Computed values

Task: estimate the r²SCAN result for PtPdSi2 (space group P4/mmm) (remark: doubtful: it includes the strain energy of another functional's geometry).
Answer: ΔE relative to Fm-3m 29.51 meV per atom

Task: estimate the SevenNet-0 (machine-learned potential) result for AuPF6 (space group C2/c, monoclinic) (remark: doubtful: it relaxed to a cell whose proportions differ from the given one's by over 8%).
Answer: ΔE relative to Fm-3m -77.80 meV per atom

Q: What does rMS-RPBEl give for FeCo7 intermetallic (space group P4/mmm, tetragonal) (remark: doubtful: it includes the strain energy of another functional's geometry)?
A: The ΔE relative to Fm-3m is 5.35 meV per atom.

Task: estimate the r²SCAN result for K2SnI6 (space group P21/c).
Answer: ΔE relative to Fm-3m -35.84 meV per atom

Q: What does B1WC give for the scandium lead tantalum oxide ScPb2TaO6 (space group I4/m, tetragonal) (remark: doubtful: it includes the strain energy of another functional's geometry)?
A: The ΔE relative to Fm-3m is -17.30 meV per atom.

Task: estimate the LDA result for the lead tin titanium oxide Pb2SnTiO6 (space group P4mm, tetragonal) (remark: doubtful: it includes the strain energy of another functional's geometry).
Answer: ΔE relative to Fm-3m -16.02 meV per atom

Task: estimate the OFR2 result for Ca2Rh intermetallic (space group I4/mmm, tetragonal) (remark: doubtful: it includes the strain energy of another functional's geometry).
Answer: ΔE relative to Fm-3m -72.21 meV per atom